Simulation summary

[ωB97M-V/SMD//B3LYP-D4 with 12 explicit outer waters] formation of [OsO₄(OH)]⁻ from [OsO₄] and H₂O in aqueous solution with release of H⁺ (remark: this method missed its lab check; the method's mean absolute error on like measurements is 1.6 log units; a relaxation didn't converge): pKa (25 °C) = 12.8, Δ_rG° at 25 °C = 72.8 kJ mol⁻¹
[ωB97M-V/C-PCM//B3LYP-D4 with no outer waters and a literature proton hydration energy] H⁺ release from aqueous [Ir(OH)₂(H₂O)₄]⁺ to form dissolved [Ir(OH)₃(H₂O)₃] (remark: the same calculation in ωB97M-V/SMD missed its lab check): pKa (25 °C) = 3.6
[r²SCAN-D4/SMD//B3LYP-D4 with 12 explicit outer waters] aqueous protolytic equilibrium [Cd(C₂H₃N₃)(H₂O)₅]²⁺ ⇄ [Cd(C₂H₂N₃)(H₂O)₅]⁺ + H⁺, ligand, in any protonation state: 1,2,4-triazole (remark: the same calculation in ωB97M-V/SMD missed its lab check; the method's mean absolute error on like measurements is 2.6 log units): pKa (25 °C) = 5.6
[ωB97M-V/C-PCM//B3LYP-D4 with no outer waters and a literature proton hydration energy] acid dissociation C₂H₇O₇P₂⁻ ⇌ C₂H₆O₇P₂²⁻ + H⁺ in aqueous solution, ligand, in any protonation state: 1-hydroxyethane-1,1-diphosphonate (remark: the same calculation in ωB97M-V/SMD missed its lab check): pKa (25 °C) = 9.7
[LC-ωPBE-D3(BJ)/SMD//B3LYP-D4 with no outer waters and a literature proton hydration energy] the aqueous equilibrium [La(OH)2(H2O)5]⁺ ⇌ [La(OH)3(H2O)4] + H⁺ (remark: the same calculation in ωB97M-V/SMD missed its lab check; the method's mean absolute error on like measurements is 4.1 log units): pKa (25 °C) = 17.4
[ωB97M-V/C-PCM//B3LYP-D4 with no outer waters and a literature proton hydration energy] reaction [FeCl₂(H₂O)₄]⁺ ⇌ [FeCl₂(OH)(H₂O)₂] + H₂O + H⁺ in aqueous solution (remark: the same calculation in ωB97M-V/SMD missed its lab check): pKa (25 °C) = -3.9
[PBE0-D3(BJ)/SMD//B3LYP-D4 with no outer waters and a literature proton hydration energy] dissociation of [Pt(OH)₅(H₂O)]⁻ into [Pt(OH)₆]²⁻ and H⁺ in water (remark: the same calculation in ωB97M-V/SMD missed its lab check; the method's mean absolute error on like measurements is 4.1 log units): pKa (25 °C) = 10.2
[ωB97M-V/SMD//B3LYP-D4 with no outer waters and a literature proton hydration energy] loss of H⁺ and H₂O from the neutral complex [Cu(SO₄)(H₂O)₅] to form [Cu(SO₄)(OH)(H₂O)₃]⁻ in water, ligand, in any protonation state: sulfate (remark: this method missed its lab check; the method's mean absolute error on like measurements is 4.1 log units): pKa (25 °C) = 5.9, Δ_rG° at 25 °C = 33.4 kJ mol⁻¹
[ωB97M-V/SMD//B3LYP-D4 with no outer waters and a literature proton hydration energy] acid dissociation [Ir(OH)₃(H₂O)₃] ⇌ [Ir(OH)₄(H₂O)₂]⁻ + H⁺ in water (remark: this method missed its lab check; the method's mean absolute error on like measurements is 4.1 log units): pKa (25 °C) = 10.1, Δ_rG° at 25 °C = 57.7 kJ mol⁻¹
[DLPNO-CCSD(T)/CBS//B3LYP-D4 plus ωB97M-V/SMD solvation with no outer waters and a literature proton hydration energy] dissociation of [WO₂Cl(OH)₂(H₂O)]⁻ into [WO₂Cl(OH)₃]²⁻ and H⁺ in water (remark: the same calculation in ωB97M-V/SMD missed its lab check; the method's mean absolute error on like measurements is 4.4 log units): pKa (25 °C) = 12.5
[r²SCAN-D4/SMD//B3LYP-D4 with 12 explicit outer waters] formation of [SiF(OH)₄]⁻ from [SiF(OH)₃] and H₂O in aqueous solution with release of H⁺ (remark: the same calculation in ωB97M-V/SMD missed its lab check; the method's mean absolute error on like measurements is 2.6 log units): pKa (25 °C) = 7.4
[ωB97M-V/SMD//B3LYP-D4 with 12 explicit outer waters plus a DLPNO-CCSD(T) correction found without them] the aqueous equilibrium [Si(C3H2O4)(OH)3]⁻ + H2O ⇌ [Si(C3H2O4)(OH)4]²⁻ + H⁺, ligand, in any protonation state: malonate (remark: the same calculation in ωB97M-V/SMD missed its lab check; the method's mean absolute error on like measurements is 1.9 log units; a species often fell apart among outer waters): pKa (25 °C) = 10.1
[ωB97M-V/C-PCM//B3LYP-D4 with no outer waters and a literature proton hydration energy] formation of [Sb(C₃H₂O₄)(OH)₂(H₂O)]⁻ from [Sb(C₃H₂O₄)(OH)(H₂O)] and H₂O in aqueous solution with release of H⁺, ligand, in any protonation state: malonate (remark: the same calculation in ωB97M-V/SMD missed its lab check): pKa (25 °C) = 3.7
[LC-ωPBE-D3(BJ)/SMD//B3LYP-D4 with no outer waters and a literature proton hydration energy] the aqueous equilibrium C2H3N3 ⇌ C2H2N3⁻ + H⁺, ligand, in any protonation state: 1,2,3-triazole (remark: the same calculation in ωB97M-V/SMD missed its lab check; the method's mean absolute error on like measurements is 3.8 log units): pKa (25 °C) = 15.3
[r²SCAN-D4/SMD//B3LYP-D4 with no outer waters and a literature proton hydration energy] aqueous-phase deprotonation [Zn(NH₃)(H₂O)₅]²⁺ → [Zn(NH₃)(OH)(H₂O)₃]⁺ + H⁺ + H₂O (remark: the same calculation in ωB97M-V/SMD missed its lab check; the method's mean absolute error on like measurements is 4.0 log units): pKa (25 °C) = 8.4
[ωB97M-V/SMD//B3LYP-D4 with no outer waters and a literature proton hydration energy] reaction [MoO(OH)₂(H₂O)₃]⁺ ⇌ [MoO(OH)₃(H₂O)] + H₂O + H⁺ in aqueous solution (remark: this method missed its lab check; the method's mean absolute error on like measurements is 4.1 log units): pKa (25 °C) = -3.5, Δ_rG° at 25 °C = -20.3 kJ mol⁻¹